LiCa₄B₃N₆ (Im3̄m)
functional: HSE
formation enthalpy: -1.18 eV atom⁻¹

Mg3Zn2Se5 (R-3m)
functional: MS0
formation enthalpy: -0.91 eV atom⁻¹

Pb₃ZnSe₂Te₂ (R3̄m)
functional: HSE
formation enthalpy: -0.45 eV atom⁻¹

Rb3LuCl6 (R-3)
functional: SevenNet-0 (machine-learned potential)
formation enthalpy: -2.22 eV atom⁻¹